Simulation summary

- NiTi₈O₁₈ in C2/m, monoclinic: r²SCAN volume 11.2 Å³/atom
- Ag2BiBrClF3 in P-1, (001) surface: r²SCAN surface energy 0.17 J/m2
- Ga₈Sb₃Se₈ in P-3, trigonal: an optimally tuned hybrid (PBE-based) tuned share of exact exchange at short range 25.5 %, spread of the Wannier function that it's tuned on 2.69 Å²
- SiAs₄Se₈ in F-43m, cubic: r2SCAN+rVV10 formation energy -0.17 eV/atom
- Na₄Al₃HSi₃O₁₂(111) surface in P-43n, cubic: r²SCAN surface energy 1.12 J/m2
- ScNiB2 in Cmcm, (150) surface, no spin: r²SCAN work function 3.85 eV
- TiNi₁₄Al(101) surface in P4/mmm, tetragonal: r²SCAN (remark: on the TiNi7 side of (101), N next to Ti, H to Ni and Ti) barrier to splitting adsorbed NH3 in r2SCAN 0.84 eV, transition-state energy for splitting NH3 in r2SCAN -0.41 eV
- Ag3OsO6 in R-3: r²SCAN volume 13.1 Å³/atom
- ZnAl2S4 in I-4: r²SCAN hole self-trapping energy 0.32 eV, depth of the self-trapped hole's level 1.13 eV
- NiNb2O6 in Pbcn: r²SCAN (remark: the magnetic order is undecided) largest atomic moment 1.64 μB, magnetisation 0.23 T, lead of parallel spins over the best other order 0.0 meV per magnetic atom
- La₉GaSe₁₁ in C2, monoclinic: HSE06 calculated band gap 0.12 eV
- Mg₃Co₂(211) surface in P4₁32, cubic: r²SCAN work function 3.54 eV